DFT results

[rev-vdW-DF2] the reaction Ru(CH2CHCH2)2(cod)* → Ru(CH2CHCH2)(cod)* + CH2CHCH2* on Ru(0001) precovered with 7.5 O per nm², 1.59 nm² cell, cod: 1,5-cyclooctadiene (remark: this method missed its lab check on clean surfaces' barriers; any barrier to entering the layer is left out; the saddle is mainly another motion than the bond's breaking): energy of the transition state relative to the gas-phase reactant = -0.21 eV
[rev-vdW-DF2] the reaction Ir(acac)3* → Ir(CH3C(O)CC(CH3)O)(acac)2* + H* on Ir(211) precovered with 5.5 CO per nm², 1.82 nm² cell, acac: acetylacetonate (remark: this method missed its lab check on clean surfaces' barriers; any barrier to entering the layer is left out): energy of the transition state relative to the gas-phase reactant = -1.57 eV
[RPBE//rev-vdW-DF2] elementary step MoO2F2* → MoOF2* + O* on Si-covered Mo(110) with 10.7 preadsorbed Si atoms per nm², supercell area of 1.12 nm² (remark: the barrier may be too high, as the path starts above the reactants' lowest state): energy of the transition state relative to the gas-phase reactant = -0.01 eV